[HSE] Ag2CdSiO4 in I-42m, with the lattice vectors of Ag2ZnSiO4: computed lowest direct band-gap energy E_dir = 2.168 eV
[HISS] NaICl in P1: wavenumber of the lowest-lying optical phonon at the Brillouin zone centre (negative if imaginary) = 17.92 cm⁻¹
[r2SCAN+rVV10] MgTl2O2 in R-3m: computed energy band gap = 1.10 eV
[LDA] InBiSe in P21/m (remark: doubtful: it includes the strain energy of another functional's geometry): formation energy = -0.23 eV/atom
[LDA] antiperovskite Ba3SnO in Pm-3m: wavenumber of the lowest-lying optical phonon at the Brillouin zone centre (negative if imaginary) = 38.86 cm⁻¹
[optB88-vdW] IrOI2 in Immm: wavenumber of the lowest-lying optical phonon at the Brillouin zone centre (negative if imaginary) = 45.06 cm⁻¹
[r2SCAN+SOC] B5Bi2As2Sb in R3m, -1% biaxial strain in the (0001) plane: strain energy = 2.889 meV per atom, mean in-plane normal stress in the tension-positive convention = -2.740 GPa
[HLE17] GaAl2As3 in P31m, with the lattice vectors of GaAl2P3: computed energy band gap = 2.09 eV